First-principles data

compound; system; functional; remark; quadrupole coupling C_Q of ⁷¹Ga [MHz]; field-gradient asymmetry η
InGaZnO4 in a low-density amorphous state at 5.53 g/cm³; "Ga atom (bonded to 4 O; 3.01 Å from the defect) at an O vacancy holding one H (charge -1; as H on metal; the missing O was bonded to 4 In; nearest metals In at 1.9 Å, In at 2.0 Å, In at 2.5 Å, In at 2.7 Å and Ga at 3.6 Å)"; r²SCAN; "such values missed their lab check; a learned potential made the glass; metals trap two of the electrons, and in HSE06 such forms are almost never as stable as charge +1; includes a lasting rearrangement of the glass"; 11.6; 0.86